First-principles data

Compound & Space group & Method & Atomic volume [Å³ per atom] \\
\hline
LuBiO4 & P4/nbm & HSE06+D3 & 12 \\
Li4Ho3ScTe8 & R-3m & r²SCAN+rVV10 & 27 \\